Calculated properties

Crystal & Symmetry & Case & Functional & Remark & Holes' conductivity mass on HSE06's bands [mₑ] \\
\hline
AgAl$_{3}$Sb$_{2}$Te$_{2}$ & P$\bar{4}$m2 & carriers: holes & a thermal average over PBEsol's bands (fitted to HSE06's, with spin-orbit coupling) & - & 0.479 \\
CaSnTe2 & P4/nmm & carriers: holes & a thermal average over PBEsol's bands (fitted to HSE06's, with spin-orbit coupling) & - & 0.089 \\
N2S4O2 & P-1 & - & a thermal average over PBEsol's bands (fitted to HSE06's) & - & 5.164 \\
BSSe$_{2}$W & P3m1 & carriers: holes & a thermal average over PBEsol's bands (fitted to HSE06's, with spin-orbit coupling) & - & 0.618 \\
CuAlTe2 & I-42d & - & a thermal average over PBEsol's bands (fitted to HSE06's, with spin-orbit coupling) & - & 0.497 \\
cubic BAs & F-43m & carriers: holes & a thermal average over PBEsol's bands (fitted to HSE06's, with spin-orbit coupling) & - & 0.348 \\
thortveitite (scandium disilicate) & C2/m & carriers: holes & a thermal average over PBEsol's bands (fitted to HSE06's) & - & 3.703 \\
GeSi7C8 & Pmm2 & carriers: holes & a thermal average over PBEsol's bands (fitted to HSE06's, with spin-orbit coupling) & not converged & 0.692 \\
c-boron phosphide & - & carriers: both & a thermal average over PBEsol's bands (fitted to HSE06's, with spin-orbit coupling) & - & 0.440 \\
AgAl2AsTe2 & I-4m2 & carriers: holes & a thermal average over PBEsol's bands (fitted to HSE06's, with spin-orbit coupling) & - & 0.514 \\
BePtS$_{2}$ & P4$_{2}$/mmc & carriers: both & a thermal average over PBEsol's bands (fitted to HSE06's, with spin-orbit coupling) & not converged & 0.863 \\
Bi$_{2}$OS$_{2}$ & P4/nmm & carriers: holes & a thermal average over PBEsol's bands (fitted to HSE06's, with spin-orbit coupling) & - & 0.251 \\
WZ aluminum arsenide & - & carriers: holes & a thermal average over PBEsol's bands (fitted to HSE06's, with spin-orbit coupling) & - & 0.657 \\
Be$_{5}$CdSe$_{6}$ & P31m & carriers: holes & a thermal average over PBEsol's bands (fitted to HSE06's, with spin-orbit coupling) & - & 0.560 \\
wurtzite Ge$_{0.5}$Si$_{0.5}$ & - & carriers: holes & a thermal average over PBEsol's bands (fitted to HSE06's, with spin-orbit coupling) & - & 0.337 \\
GePtS & P2$_{1}$3 & carriers: both & a thermal average over PBEsol's bands (fitted to HSE06's, with spin-orbit coupling) & - & 0.347 \\